Simulation summary

Calculations on a surface Ti atom (bonded to 8 Si, and to F of the adsorbate; 0.1 Å above the adsorbate-free surface's top heavy atom; one of 4 alike) beside reacted MoF6 (split into F4Mo (on Si and Ti) and 2 × F (on Ti)) on pristine C54 TiSi₂(001) (adsorption density 0.64 nm⁻²) with RPBE ΔSCF on r²SCAN+rVV10 geometries (remark: its lab check passed, but had no case like this; the thin slab distorts; the surface is metastable, as it has a lower form; its calibration, in a metal, may not carry over; other products may be lower) yield a binding energy of the Ti 2p3/2 photoemission line (zero at the Fermi level, calibrated using one measured line) of 454.26 eV.